At the HSE06 level, monoclinic GeSn$_4$C (space group Cm, #8) (pressurized to 3 GPa) shows an average volume per atom of 24.4 Å³ per atom.

At the r2SCAN level, tetragonal In$_2$ZnGeN$_4$ (space group I$\bar{4}$, #82) shows an average volume per atom of 13.3 Å³ per atom.

At the PET-MAD-S 1.6 (machine-learned potential) level, tetragonal B$_3$N$_2$P (space group I$\bar{4}$m2, #119) (pressurized to 3 GPa) shows an average volume per atom of 7.5 Å³ per atom.

According to PBEsol, rhombohedral Y$_6$NbSe$_{12}$ (space group R$\bar{3}$, #148) has an average volume per atom of 25.7 Å³ per atom.